| Compound | Space group | Theory | Debye temperature from elastic constants [K] |
|---|---|---|---|
| ZrWSn2S8 | C2/m | PBEsol | 254.9 |